HfTa2SiC3 (R3m); DFT (PBEsol); N(E) within ~0.2 eV of E_F 0.429 states/eV per atom
Ti2PtPdGa2 (P-6m2, hexagonal); PBEsol+DMFT; largest local d moment surviving at long times in the paramagnet 0.229 μB; largest equal-time local magnetic moment of any d shell 1.620 μB; quasiparticle mass enhancement 1.215
NbSnS2Se2 (P-3m1, trigonal); LDA (VWN); N(E) within ~0.2 eV of E_F 0.385 states/eV per atom
Sr3Ta2TiO9 (P-3m1, trigonal); PBEsol+D3(BJ)-ATM; computed energy gap 0.00 eV
InOBr (Pmmn); evGW@r2SCAN; computed energy gap 4.38 eV
Sn4Se3SC4N4F4 (Pm), -1.5% biaxial strain in the (001) plane; GW (G0W0@PBEsol); computed energy gap 3.85 eV
PdHBr6 (C2/m, monoclinic); vdW-DF; cell volume per atom 29.5 Å3/atom
TiNiFe2Ir2Al2 (P-4m2); rSCAN (remark: not the ground state); N(E) within ~0.2 eV of E_F 0.589 states/eV per atom; spin polarisation near the Fermi level -45.36 %; max. atomic spin moment m_s 2.454 μB